{"compound": "step with initial state CF* and final state C* + F* on Ir (100)", "method": "RPBE//rev-vdW-DF2", "activation energy (E_a) relative to the adsorbed reactant state [eV]": 1.34}
{"compound": "bulk InSb (F-43m) in which 1.56% of the antimony sites are occupied by selenium (impurity density 2.3×10²⁰ cm⁻³)", "system": "ordered neutral dopants, r2SCAN+rVV10 lattice parameters of the pristine host, spin-orbit coupling neglected", "method": "r2SCAN meta-GGA", "remark": "the same calculation in HSE06 missed its lab check; the band is ill-defined at some k-points; the sampled k-points may miss some valleys", "optical m* for n-type carriers [m_0]": 0.162, "intraband plasma frequency [eV]": 1.38}
{"compound": "hydroxyl-covered monoclinic ZrO₂(1̄11) with a bridging OH density of 4.5 × 10¹⁴ cm⁻²", "system": "Si atom (bonded to O and 3 C) of intact adsorbed SiMe3(OEt), areal coverage of 0.75 per square nanometer", "method": "PBEsol ΔSCF on r2SCAN+rVV10 geometries", "remark": "its lab check passed, but had no case like this; a bond of the surface opens", "Si 2p3/2 core-level binding energy (CLBE, from the surface's pre-adsorption vacuum level, aligned to one measured peak) [eV]": 106.37}
{"compound": "bare (101̄0)-oriented β-Si₃N₄ surface", "system": "Si atom (in Cl2Si; bonded to 2 Cl, and to 2 N of the surface) of reacted SiCl4 (split into Cl2Si (on N) and 2 × Cl (on Si)), areal coverage of 0.76 per square nanometer", "method": "PBEsol ΔSCF on r2SCAN+rVV10 geometries", "remark": "its lab check passed, but had no case like this; other products may be lower", "Si 2p3/2 core-level binding energy (CLBE, from the surface's pre-adsorption vacuum level, aligned to one measured peak) [eV]": 108.33, "Si 2p3/2 binding energy shift relative to the substrate peak [eV]": 1.05}
{"compound": "an extra Rh atom in borophosphosilicate glass with three B and two P to 14 Si", "system": "mean over cells' lowest sites", "method": "PBEsol on r2SCAN geometries", "remark": "not checked against measurements; the glass is a bond-switching model", "transition level ε(+/2+) measured from the VBM [eV]": 0.45, "transition level ε(0/+) measured from the VBM [eV]": 2.28, "acceptor ionization energy (−/0) [eV]": 2.87}
{"compound": "Fe", "space_group": "Im3̄m", "system": "sheared along [111̄] on (112), cell otherwise free to relax", "method": "RPBE", "remark": "functionals differ widely for this metal; past the first instability in PBEsol", "shear component of the Cauchy stress at an imposed shear strain of 24.5% [GPa]": 12.2, "shear component of the Cauchy stress at an imposed shear strain of 28% [GPa]": 13.0, "shear component of the Cauchy stress at an imposed shear strain of 31.5% [GPa]": 13.5, "shear component of the Cauchy stress at an imposed shear strain of 35% [GPa]": 13.6, "shear component of the Cauchy stress at an imposed shear strain of 38.5% [GPa]": 13.3, "shear component of the Cauchy stress at an imposed shear strain of 42% [GPa]": 12.6}
{"compound": "GaP", "system": "complex of O at the P position and a Ga-site vacancy, charge -1, spin 1/2, about C1 symmetry, nucleus: Ga with 4 P at 2.36 to 2.41 Å, 5.58 Å from the atom with the most spin", "method": "PBEsol on HSE06 geometries", "remark": "the isotropic part lacks core polarization", "Fermi contact term for ⁶⁹Ga [MHz]": 44.0, "Ga-69 dipolar hyperfine constant A_dip (A∥ = A_iso + 2A_dip) [MHz]": 7.97}
{"compound": "GaAs", "system": "complex of N at the As position and Si at the As position, charge -1, Cs symmetry, local vibrational mode: the 3rd highest of 6", "method": "r2SCAN meta-GGA", "harmonic wavenumber shift Δν for ¹⁵N-for-¹⁴N substitution at the defect's nitrogen atom [1/cm]": -13.3}
{"compound": "amorphous In-Ga oxide (In:Ga = 1:2)", "system": "In atom (bonded to 6 O; 3.26 Å from the defect) at interstitial H (charge +1; as a hydroxyl; nearest metals Ga at 2.4 Å, Ga at 2.5 Å, In at 2.6 Å, Ga at 2.9 Å and In at 3.3 Å)", "method": "HSE06 on r2SCAN geometries", "remark": "such values missed their lab check, which had only other elements; a learned potential made the glass; includes a lasting rearrangement of the glass", "nuclear quadrupole interaction constant C_Q(¹¹⁵In) [MHz]": 166}
{"compound": "AlN", "system": "complex of Mg at the Al position and Zn at the Al position, charge 0, spin 1, about Cs symmetry, nucleus: Al with 4 N at 1.84 to 1.92 Å, 3.84 Å from the atom with the most spin, mean of 2 alike", "method": "DD-PBE0 on HSE06 geometries", "quadrupole coupling constant C_Q(²⁷Al) [MHz]": 5.66, "spin-up minus spin-down electron count in the atom's Voronoi cell [electrons]": -0.002}
{"compound": "alpha-Al₂O₃", "space_group": "R3̄c", "system": "Rh at the Al position, charge -3, spin 1/2, about C1 symmetry, nucleus: O with 3 Al at 1.81 to 1.83 Å and 1 Rh at 2.05 Å, 2.05 Å from the atom with the most spin", "method": "HSE06 hybrid DFT", "remark": "this charge is never the stable one", "¹⁷O isotropic hyperfine coupling constant [MHz]": -4.02, "uniaxial hyperfine constant b of the oxygen-17 nucleus (A∥ = a + 2b) [MHz]": -5.42, "eQV_zz/h at the ¹⁷O nucleus [MHz]": -1.46, "η_EFG": 0.32, "spin-up minus spin-down electron count in the atom's Voronoi cell [electrons]": 0.034, "l = 1 component of the spin population in the atom's PAW sphere [electrons]": 0.016}
{"compound": "monoclinic HfO₂", "system": "complex of Sr at the Hf position and an interstitial Cu atom, energetically preferred configuration in each charge state", "method": "HSE06 hybrid DFT", "remark": "the supercell may bias an open shell's anisotropy; not checked against measurements", "slope of the defect formation energy versus biaxial strain in the (001) plane (tensile positive) for charge state 0 [meV/%]": -382, "dE_f/dε (uniaxial stress ∥ [100], tensile ε > 0, q = 0) [meV/%]": -194}
{"compound": "reaction TiCpCl3* → TiCpCl2* + Cl* on Al-terminated Al3Ti(110) precovered with 17.1 H per nm²", "system": "periodic surface cell of 1.4 square nanometres", "method": "RPBE//rev-vdW-DF2", "remark": "the layer rearranges into a higher form than its reference, and a lower one may exist; the search may have missed a lower arrangement of the layer; it binds differently on the clean surface", "ΔE_a,app (covered − clean), with gas-phase reference states [eV]": -0.11}
{"compound": "F-covered amorphous SiO₂ (4.1 F atoms/nm²)", "system": "ligand transfer F* + CCl4 → Cl* + CFCl3, which hands Cl to a top Si atom (originally bonded to 3 O and 1 F), in-plane supercell area: 1.45 nm2", "method": "RPBE//r2SCAN+rVV10", "remark": "not checked against measurements; one patch of a glass that a learned potential made; the surface is metastable, as it has a lower form", "initial-state adsorption energy E_ads (negative values indicate binding) [eV]": 0.39, "E_rxn, isolated reactants to isolated products [eV]": 0.30, "reaction energy before product desorption, relative to the separated reactants [eV]": 1.79, "desorption energy (E_des) of the gas-phase product [eV]": -1.48}
{"compound": "Si-O scission of Si(CF₃)(OH)₂-OSiH₃ by H2O aided by H₃PO₄ in water, modelling a low-k film or a silane-derived monolayer", "system": "with 3 extra explicit water molecules and 1 M etchant, via an associative route", "method": "LC-ωPBE-D3(BJ)/SMD//B3LYP-D4", "remark": "this method missed its lab check; the change with temperature is unreliable", "log10 of the reaction rate per bond in 1/s from the Eyring equation at 80 °C with 1 M etchant": 3.0, "log10 of the reaction rate per bond in 1/s from the Eyring equation at 160 °C with 1 M etchant": 2.5}
{"compound": "amorphous Ga2O3", "system": "O atom (neighbours Ga at 1.88 Å (which has 4 O), Ga at 1.90 Å (4 O), Ga at 1.94 Å (4 O); 2.56 Å from the defect) at an O vacancy (charge 0; the missing O was bonded to 3 Ga; nearest metals Ga at 1.4 Å, Ga at 1.8 Å, Ga at 2.2 Å, Ga at 2.8 Å and Ga at 3.0 Å)", "method": "r2SCAN ΔSCF", "remark": "not checked against measurements; a learned potential made the glass", "O 1s core-level binding energy shift relative to the O average in the defect-free film [eV]": 0.73}
{"compound": "a shorted capacitor of tetragonal (P4mm) PbZr0.5Ti0.5O3 (001) between TiN(001) electrodes", "system": "16 cation planes thick, ending in (Zr,Ti)O2 below and PbO above, ordered alloy, rock-salt TiN strained to fit the film, abrupt single-domain model, polarized away from the top interface, planes counted from the interface that the polarization points away from", "method": "r2SCAN+rVV10", "remark": "not checked against measurements; the electrode is strained by up to 5.5%", "out-of-plane polar offset Δz(cation–anion) at cation plane 7 [Å]": 0.47, "out-of-plane polar offset Δz(cation–anion) at cation plane 8 [Å]": 0.35, "out-of-plane polar offset Δz(cation–anion) at cation plane 9 [Å]": 0.46, "out-of-plane polar offset Δz(cation–anion) at cation plane 10 [Å]": 0.34, "out-of-plane polar offset Δz(cation–anion) at cation plane 11 [Å]": 0.45, "out-of-plane polar offset Δz(cation–anion) at cation plane 12 [Å]": 0.32}
{"compound": "gas-phase reaction LaCp2(OH) → LaCp2 + OH", "method": "a collision-limit estimate on CCSD(T)//PBE0-D3(BJ)", "remark": "not checked against measurements; a large T1 diagnostic", "upper bound on log10(k∞/s⁻¹) at 200 °C": -40.0, "upper bound on log10(k∞/s⁻¹) at 300 °C": -29.9, "upper bound on log10(k∞/s⁻¹) at 400 °C": -22.9}
{"compound": "GeS₂ in the amorphous state", "system": "reaction Ge-S + HBr → Ge-Br + H-S of one molecule with one Ge-S bond, mean from a sample of 3 typical bonds", "method": "rev-vdW-DF2 on r2SCAN+rVV10 geometries", "remark": "the same calculation in r2SCAN+rVV10 missed its lab check on reaction energies; a learned potential made the glass", "Δ_rE relative to the infinitely separated molecule and glass, negative if exoergic [eV]": -0.10}
{"compound": "gas-phase dissociative ionization e⁻ + LaCl2(OtBu) → LaCl(OtBu) + Cl⁺ + 2 e⁻", "method": "CCSD(T)//ωB97X-D3(BJ)", "remark": "not checked against measurements", "thermodynamic energy threshold E_thr at 0 K [eV]": 18.16}
{"compound": "the aqueous cleavage of the Si-O bond of Si(CH3)2-O in the ring Si(CH3)2O(SiH2O) (a cluster model of a low-k organosilicate) by water (helped by H3PO4)", "system": "3 further explicit waters, etchant at 1 mol/L, associative path", "method": "r2SCAN-D4/SMD//B3LYP-D4", "remark": "this method missed its lab check", "free energy of activation ΔG_act (25 °C, max. rise from reactants or any prior minimum) [kJ/mol]": 40.7, "log10 of the reaction rate per bond in 1/s from the Eyring equation at 25 °C with 1 M etchant": 5.7}
{"compound": "TaTiN₂", "space_group": "I4₁/amd", "system": "interstitial Ga atom, ordered alloy", "method": "optB86b-vdW on r2SCAN geometries", "remark": "not checked against measurements; it pushes an atom of N off its site", "solution energy of Ga relative to bulk Ga [eV]": 9.30}
{"compound": "hydroxylated hexagonal La₂O₃(0001) at a coverage of 10.0 OH per nm²", "system": "reaction OH* + N2H4 → NHNH2* + H2O (surface group's replacement), 1.20 nm² simulation cell", "method": "r2SCAN+rVV10", "remark": "the saddle may be that of another motion", "q_Bader of the reacting O atom at the TS [e]": -1.27, "q_Bader of the reacting N atom at the TS [e]": -0.87, "q_Bader of the reacting H atom at the TS [e]": 0.58}
{"compound": "Al₇BN₈", "space_group": "Cm", "system": "interstitial K atom, ordered alloy", "method": "DD-RSH-CAM", "nearest-neighbour distance d_NN of K (neighbour: N), charge +1 [Å]": 2.29}